We ran PBEsol ΔSCF on r2SCAN geometries on an O atom (bonded to 4 Hf at 2.06 to 2.33 Å; 3.9 Å into the monoclinic HfO2(001) from the electrode's outer plane) in a stack of monoclinic HfO2(001) between Ti3AlC(001) electrodes (remark: atoms' shifts narrowly missed their lab check; one small model of the interface; the stack's own moments are left out; the oxide's binding energies are probably too high) and found that its O 1s binding energy relative to the Fermi level, calibrated to one measured line is 531.92 eV.

We ran r²SCAN on the 13 non-hydroxyl O atoms (those within 4 Å of the defect) at interstitial H (charge +1; as a hydroxyl; nearest metals Ga at 2.5 Å, Ga at 2.5 Å, Ga at 2.7 Å, Ga at 3.3 Å and Ga at 3.5 Å) in amorphous In-Ga oxide (In:Ga = 1:2) (remark: not checked against measurements; a learned potential made the glass; without the cell's charged background, about 0.2 eV higher per unit of positive charge) and found that its average O 1s XPS binding-energy shift (initial-state approximation, referenced to the same atoms without the defect) is 0.14 eV.

When gaseous SiCl(OMe)2 (name: chlorodimethoxosilicon) is calculated with B2GP-PLYP-D3(BJ)//ωB97X-D3(BJ) (remark: not checked against measurements), the first vertical ionization energy is 8.13 eV, the IE_ad is 6.60 eV, the vertical electron affinity is 0.89 eV, the electron affinity (adiabatic) is 1.95 eV and the vertical detachment energy of the anion is 2.91 eV.

We ran r²SCAN on a Zn atom (bonded to 4 O; 3.38 Å from the defect) at an O vacancy (charge +2; the missing O was bonded to 1 In, 1 Ga and 1 Zn; nearest metals In at 2.2 Å, Zn at 2.3 Å, Ga at 2.8 Å, Zn at 3.1 Å and Zn at 3.4 Å) in amorphous In-Ga-Zn-O (In:Ga:Zn = 1:1:4) (remark: such values missed their lab check; a learned potential made the glass) and found that its ⁶⁷Zn quadrupolar coupling constant C_Q is -11.9 MHz and its η (EFG) is 0.72.